We ran r²SCAN shifted to the HSE06 gap on CaScAlSiO6 in P21/c and found that its n(0) is 1.72, its high-frequency relative permittivity is 2.97, its optical constant n at 589 nm is 1.74, its Δn(λ → ∞) is 0.013, its birefringence at 589 nm is 0.013 and its V_d is 60.